Computed values

According to MACE-MPA-0 (machine-learned potential), CuPtW in P4/nmm has a shear modulus (Hill average) of 74.63 GPa, a Young's modulus (Hill average) of 198.9 GPa, an elastic constant C11 of 369.3 GPa, an elastic constant C12 of 151.1 GPa, an elastic constant C13 of 142.2 GPa and an elastic constant C33 of 228.3 GPa.

According to DFT (r2SCAN), Au2BaSn2 in I4/mmm (+4.5% shear deformation between [110] and [001]) has a density of states within about 0.2 eV of the Fermi level of 0.434 states/eV per atom, an energy relative to the unstrained cell of 4.750 meV/atom and a shear stress of 1.335 GPa.

According to TM, Al3Sc4 in P6/mmm has a density of states within about 0.2 eV of the Fermi level of 1.184 states/eV per atom.

According to DFT (r2SCAN), Nb3Ru in Fm-3m has an elastic constant C44 of 68.41 GPa, a Poisson's ratio (Hill average) of 0.321, a longitudinal speed of sound in a polycrystal of 5.942 km/s, a transverse speed of sound in a polycrystal of 3.050 km/s and an elastic Debye temperature of 398.5 K.

At the HISS level, F6In2Zr in C2/m (uniaxially strained by +2% along [100]) shows a theoretical smallest direct gap of 4.105 eV.

At the r2SCAN+D3(BJ) level, Al3CuTi2 in R-3m ((11-20) in-plane biaxial strain of +1.5%) shows a volume of 15.2 Å³/atom.

According to hybrid DFT (HSE06), GaAlAs2 in P3m1 (+1.5% biaxial strain in the (0001) plane, other dimensions held) has a theoretical band gap of 1.38 eV.

According to r2SCAN+rVV10+SOC, Al2AsIn2N3 in Pmm2 has a formation energy of -0.55 eV/atom.

At the r2SCAN+D3(BJ)-ATM level, PdRb2SeTe in Imm2 (remark: doubtful) shows a hole mass (harmonic mean over directions) of 1.132 m_e.

According to DFT (r2SCAN), O6Ta3Zr in R-3 has a volume of 14.0 Å³/atom.

At the DFT (r2SCAN) level, MgO6Zn5 in P3m1 shows a lowest optical phonon at the zone centre (negative if imaginary) of 53.48 cm⁻¹, a mean electronic relative permittivity of 4.003 and a long-wavelength refractive index (mean over directions) of 2.001.

According to hybrid DFT (HSE06), Cd2HgS4Zn in Pmm2 has a theoretical band gap of 1.73 eV.

At the DFT (LDA) level, SnMo2S5Se in Cm (-3% biaxial strain in the (001) plane) shows a mean in-plane stress, positive in tension of -3.466 GPa.

According to DFT (PBEsol), CaIr2PbSi in I4mm has an elastic constant C33 of 128.5 GPa, an elastic constant C44 of 48.86 GPa, a Poisson's ratio (Hill average) of 0.275, a longitudinal speed of sound in a polycrystal of 3.963 km/s, a transverse speed of sound in a polycrystal of 2.209 km/s and an elastic Debye temperature of 272.1 K.

According to LAK, rubidium hexafluoroiridate(V) in R-3m (same cell size and shape as KIrF6) has a magnetic moment of 0.25 μB/atom.

At the sX-LDA level, zinc-blende GaSb in F-43m (+2.4% biaxial strain in the (111) plane, other dimensions held) (remark: doubtful: the gap is so narrow that the bands may be crossed or inverted) shows a theoretical smallest direct gap of 0.118 eV. When unstrained GaSb (F-43m) is measured, the band gap is 0.67 eV (298 K).